{"formula": "a-Al2O3 slab with 7.2 surface OH per nm²", "case": "reaction [C6H5N]H* + MoO2Br2 → [C6H5N]MoO2Br* + HBr at a full inhibitor layer of aniline (bound by aniline + OH* → C6H6N* + H2O; 4.5 per nm²), less one molecule per cell,, 1.11 nm² cell, gas at 10 Pa", "xc": "transition-state theory on HSE06-D3(BJ)//r2SCAN+rVV10", "remark": "not checked against measurements; one patch of a glass that a learned potential made; the slab has a lower form; with estimated vibrations", "Arrhenius activation energy of the reaction from the adsorbed state at 400 °C [eV]": 1.17, "lg(k/s⁻¹) for the reaction starting from the adsorbed state, 400 °C": 4.4, "decadic logarithm of the reverse reaction rate constant, k in s⁻¹, at 400 °C": 9.0, "log10 of the reactive sticking coefficient at 400 °C": -6.8}
{"formula": "SiI* → I* + Si* on the Si-terminated (111) surface of CoSi2", "xc": "rev-vdW-DF2", "remark": "this method missed its lab check", "activation energy (Ea) relative to the adsorbed reactant state [eV]": 0.43}
{"formula": "initially bare TiN(100), after adsorbing 5.6 Br per nm²", "case": "reaction 1/2 Br2(g) → Br(surface), 0.71 nm² cell", "xc": "RPBE//r2SCAN+rVV10", "remark": "not checked against measurements", "mean energy of reaction for building up this coverage from zero [eV]": -1.59, "mean ΔE_rxn from 2.8 nm⁻² up to this coverage [eV]": -1.41}
{"formula": "gaseous Cu(OH)(dmap)", "case": "name: (1-dimethylamino-2-propoxo)(hydroxo)copper", "xc": "PBE0-D3(BJ)//ωB97X-D3(BJ)", "remark": "not checked against measurements", "VIE [eV]": 8.28}
{"formula": "adsorbed CO2 on ε-TaN(10-11) (N termination)", "xc": "detailed balance with unit sticking on r2SCAN+rVV10//rev-vdW-DF2", "remark": "the same calculation in rev-vdW-DF2 missed its lab check on binding energies", "log10 of the desorption rate constant in s⁻¹ at 200 °C": -14.0, "log10 of the desorption rate constant in s⁻¹ at 300 °C": -8.6, "log10 of the desorption rate constant in s⁻¹ at 400 °C": -4.8}
{"formula": "silicon-I", "case": "B-vacancy complex (V_{Si}–B_{Si}), net spin 1 μB at charge 0 and 2 μB at charge -1", "xc": "DD-r2SCAN", "remark": "the spin is unsure; the carrier changes its orbital on the way; such barriers missed their lab check, and real ones can be far lower", "Marcus activation energy for electron capture by the defect in charge state 0 [eV]": 0.09, "hole capture barrier from Marcus theory (initial charge state -1) [eV]": 0.31}
{"formula": "methylated a-SiO2 representing SiOCH, with surface densities of 2.8 nm⁻² for Si-CH3 and 1.4 nm⁻² for OH", "case": "reaction O-[C3H9Si]* + MoO2Cl2 → O-MoOCl2(O[C3H9Si])* at a full inhibitor layer of (dimethylamino)trimethylsilane (bound by SiMe3(NMe2) + H* → SiC3H9* + C2H7N; 0.7 per nm²), 1.45 nm² cell, gas at 10 Pa", "xc": "transition-state theory on rev-vdW-DF2//r2SCAN+rVV10", "remark": "not checked against measurements; one patch of a glass that a learned potential made; the slab may have a lower form; with estimated vibrations", "lg(k/s⁻¹) for the reaction starting from the adsorbed state, 400 °C": -0.3}
{"formula": "gaseous IrHCl2", "case": "name: dichlorohydridoiridium", "xc": "ωB97M-V//ωB97X-D3(BJ)", "change in cation energy upon geometry optimization from the neutral structure [eV]": -0.04, "energy change of the anion on relaxation from the neutral geometry [eV]": -0.16}
{"formula": "gaseous CoCl(tmeda)", "case": "name: chloro(tetramethylethylenediamine)cobalt", "xc": "B2GP-PLYP-D3(BJ)//ωB97X-D3(BJ)", "remark": "not checked against measurements", "VIE [eV]": 5.89, "adiabatic IE [eV]": 5.70}
{"formula": "Al(C2H5)2(EtCp) adsorbed on Al/Co-terminated CoAl(110)", "xc": "detailed balance with unit sticking on optB88-vdW//rev-vdW-DF2", "remark": "the same calculation in rev-vdW-DF2 missed its lab check on binding energies", "log10 of the desorption rate constant in s⁻¹ at 200 °C": -8.8, "log10 of the desorption rate constant in s⁻¹ at 300 °C": -3.6, "log10 of the desorption rate constant in s⁻¹ at 400 °C": 0.1}
{"formula": "the reaction Co(iPr-dad)* → Co(CH3CH(CH3)NCHCNCH(CH3)CH3)* + H* on Co/Si-terminated CoSi(100)", "case": "iPr-dad: 1,4-diisopropyl-1,4-diazabutadiene", "xc": "RPBE//rev-vdW-DF2", "remark": "this method puts whole depositions too far uphill", "reaction energy with each species adsorbed separately [eV]": 0.23}
{"formula": "Ce-doped polar orthorhombic HfO2 (Pca2₁) with Ce on 6.25% of cation sites", "case": "(111) film at -1% biaxial strain, one quasi-random Hf30Ce2O64 cell, uniform polarization reversal with the polar and spacer layers swapping roles", "xc": "LDA", "remark": "not checked against measurements", "energy difference between the reversed and initial states at fixed dopant positions [meV per formula unit]": 0.0, "Ps along c (ΔP/2) [μC cm⁻²]": 55.4}